Computed values

* O vacancy with added H near the interface of SiO2 on the polar faces of GaN, 0.7 Å into the amorphous SiO2 from interface 1, the Ga face, (0001), of GaN against SiO2: hybrid DFT (HSE06) (remark: one site in one model; includes a wider rearrangement of the stack; this method missed its lab check) transition level above valence band of GaN (+1/-1) 2.60 eV
* an N vacancy near the interface of Al2O3 on GaN(0001), 6.1 Å into the GaN from interface 2, the N face, (000-1), of GaN against Al2O3, at a site bonded to 4 Ga: HISS (remark: one site in one model; a metastable level in HSE06; the same calculation in HSE06 missed its lab check) transition level above valence band of GaN (+2/+1) 1.10 eV
* N vacancy near the interface of Si₃N₄ deposited on the polar faces of GaN, 4.0 Å into the amorphous Si3N4 from interface 2, the N face, (000-1), of GaN against Si3N4, at a site bonded to 3 Si: DFT (r2SCAN) (remark: one site in one model; a metastable level in HSE06; not converged with the cell's size; the same calculation in HSE06 missed its lab check) transition level above valence band of GaN (+3/+2) 1.74 eV